First-principles data

DFT (r2SCAN) run on ZrO (zirconium oxide) (space group Pm-3m) finished: energy of formation = -2.67 eV per atom
DFT (r2SCAN) run on V-Ni compound VNi3 (space group Cmcm) finished: energy of formation = -0.21 eV per atom
HSEsol run on Al31Bi2Sb15As16 (space group P1) finished: energy of formation = -0.36 eV per atom
revTPSS run on TaN (space group P-62m) finished: energy of formation = -1.22 eV per atom [measured: TaN (phase not stated): formation enthalpy = -252.3 kJ/mol, or -1.307 eV/atom (298 K)]
r2SCAN+rVV10 run on Mg3VS4 (space group R-3m) finished: energy of formation = -1.59 eV per atom
HSEsol run on SnZn15Cd8Mg8Te32 (space group P-4) finished: energy of formation = -0.64 eV per atom
DFT (r2SCAN) run on Mn4FeCr7N12 (manganese iron chromium nitride) (space group P4mm) finished: energy of formation = -0.68 eV per atom
r2SCAN+rVV10 run on ordered Mg0.5Zn0.5As (space group Pca2_1) finished: energy of formation = -0.37 eV per atom
r2SCAN+rVV10 run on ordered Na0.5Li0.5SbSe2 (space group Imma) finished: energy of formation = -0.71 eV per atom
DFT (r2SCAN) run on Zr7Sn2N6 (zirconium tin nitride) (space group P-3m1) finished: energy of formation = -1.55 eV per atom
hybrid DFT (HSE06) run on BaPb2F6 (barium lead fluoride) (space group I4/mmm) finished: energy of formation = -2.94 eV per atom
DFT (r2SCAN) run on Fe-Ga compound FeGa (space group P4/mmm) finished: energy of formation = -0.10 eV per atom
r2SCAN+rVV10 run on CsMg5H11 (cesium magnesium hydride) (space group P-42_1m) finished: energy of formation = -0.26 eV per atom
DFT (r2SCAN) run on Dy-Ru-Sn compound Dy2Ru2Sn (space group C2/c) finished: energy of formation = -0.56 eV per atom
DFT (r2SCAN) run on ordered Cs1.75Li0.25PtBr2Cl4 (space group Cmm2) finished: energy of formation = -1.38 eV per atom
hybrid DFT (HSE06) run on Y3CuSiSe7 (space group P63) finished: energy of formation = -1.52 eV per atom